Calculated properties

According to r2SCAN+rVV10, CsAuS2 (space group P4/mbm) has a ⟨V_Bader⟩(Cs) of 33.3 Å^3, a ⟨V_Bader⟩(Au) of 24.0 Å^3 and a ⟨V_Bader⟩(S) of 28.3 Å^3.
At the r2SCAN+U level, Cs2UF6 (space group Immm) shows an electron occupation of the 5p subshell per cesium atom of 5.9, an occupied Cs 5p band center relative to the valence band maximum of -7.74 eV, an electron occupation of the 6d subshell per uranium atom of 1.1, an occupied U 6d band center relative to the valence band maximum of -5.42 eV, an electron occupation of the 5f subshell per uranium atom of 2.6 and an occupied U 5f band center relative to the valence band maximum of -1.13 eV.
At the r2SCAN+rVV10 level, C26H20N2O4S4 (space group P-1) shows a nearest-neighbour C–H distance of 1.08 Å, a nearest-neighbour C–O distance of 1.21 Å, a minimum C–C interatomic distance of 1.37 Å, a nearest-neighbour C–N distance of 1.40 Å and a nearest-neighbour C–S distance of 1.69 Å.
According to DFT-r2SCAN, La2RhPdAs2O2 (space group P-4m2) (remark: metallic, and in good metals electrons carry most of the heat) has a B/G of 2.33, a speed of sound (longitudinal) of 4.43 km/s, a shear sound velocity of 2.32 km/s, a mean sound velocity v_m of 2.59 km/s, a characteristic Debye temperature Θ of 291 K and a minimum lattice thermal conductivity of 0.72 W/(m K).
According to DFT-r2SCAN, Mg3Ag4Ga (space group I4/mmm) has an interband ε_2 at 3 eV of 8.1 and an interband ε_2 at 5 eV of 2.1.
According to r2SCAN+rVV10, Cs4Pm3YS8 (space group R-3m) has a V/N of 29.9 Å³/atom.
According to DFT-r2SCAN, Y2Pt3CuSn4 (space group P-4m2) has a lightness (L*) of 74, a CIELAB a* of 0.00, a color parameter b* of 2 and a chroma (C*_ab) of 2.
According to DFT-r2SCAN, Ta2NbC2 (space group C2/c) has an average Bader charge of Ta of 1.34 e, an average Bader charge of Nb of 1.34 e and an average Bader charge of C of -2.01 e.
At the DFT-r2SCAN level, Ni5ZnAl4 (space group P4/mmm) shows a rigidity modulus of 74.0 GPa, an E of 195 GPa, a Poisson's coefficient ν of 0.32, a density of 6.62 g/cc, a bulk modulus B of 176 GPa and a universal anisotropic index of 3.1.
At the r2SCAN+U level, Ba5Mn3O12F (space group P63/m) shows an electron effective mass in the ab plane of 19 m_0 and an electron effective mass m_e* along the c direction of 8.3 m_0.
According to DFT-r2SCAN, YPtP (space group P-6m2) has an interband ε_2 at 3 eV of 8.7 and an interband ε_2 at 5 eV of 10.
According to DFT-r2SCAN, ScMg2HfPd4 (space group R-3m) has a free-carrier plasma energy without interband screening of 6.01 eV, an energy of the lowest plasmon mode of 12.21 eV, a plasmonic FOM (−Re ε/Im ε) at 633 nm of 0.55, a solar absorptivity of the opaque material of 33 %, a daylight transmission at 10 nm thickness of 51 % and a hyperbolic bandwidth of 0.00 eV.